Simulation summary

Q: What does derived from AMSET without the carriers' screening of phonons (r²SCAN's bands fitted to HSE06's, with spin-orbit coupling), and from the phonons' Boltzmann equation (r²SCAN) give for monoclinic ordered CuGaTe0.5Se1.5 [C2, monoclinic]?
A: The figure of merit zT at 900 K and optimal hole doping, with κl scaled from its 300 K value is 0.81.